DFT results

Calculations on the Ni-Ga compound Ni3Ga7 in Im-3m, no. 229 with DFT (r2SCAN) yield a Vzz(Ni) of -2.43 ×10²¹ V/m², an asymmetry parameter of the electric field gradient at Ni of 0.00, a Ni quadrupolar coupling magnitude of 9.53 MHz and a highest pure quadrupole resonance frequency of nickel of 4.76 MHz.
Calculations on C3H9BF3P in P2_1/m, no. 11 with DFT (r2SCAN) yield an electronic band gap at the r2SCAN level without SOC of 6.73 eV.
Calculations on the Y-Zr-Rh compound Y5ZrRh6 in Immm, no. 71 with DFT (r2SCAN) yield a reflectivity (450 nm) of 33 %, a reflectivity (550 nm) of 41 %, a reflectivity (633 nm) of 51 % and a reflectivity (650 nm) of 54 %.
Calculations on SrAuAs in P-6m2 with r²SCAN+rVV10 yield an Au–As nearest-neighbor distance of 2.58 Å, a Sr–As nearest-neighbor distance of 3.31 Å and a Sr–Au nearest-neighbor distance of 3.32 Å.
Calculations on Zr4C2Se in R-3m, no. 166 with DFT (r2SCAN) yield a computed bandgap of 0.00 eV.
Calculations on the Ti-Ni-In compound Ti2Ni3In2 in R-3m, no. 166 with DFT (r2SCAN) yield a Drude plasma frequency of 1.72 eV, a Fermi-surface rms average of vF of 1.95 ×10⁵ m/s, a product of electrical resistivity ρ and carrier mean free path λ of 36.4 ×10⁻¹⁶ Ω m², a lowest Drude plasma frequency of 1.65 eV, a Drude plasma energy (maximum over directions) of 1.87 eV and a best-axis ρλ of 28.2 ×10⁻¹⁶ Ω m².
With DFT (r2SCAN), we obtain for Y4AgS2 (yttrium silver sulfide) in Cmcm, no. 63 an Y–S nearest-neighbor distance of 2.71 Å and an Y–Ag nearest-neighbor distance of 2.97 Å.
Calculations on the Ca-Sc-Au compound Ca2ScAu2 in P4/mbm, no. 127 with DFT (r2SCAN) yield a reflectance trough wavelength of 570 nm and a dip reflectivity R_dip of 61 %.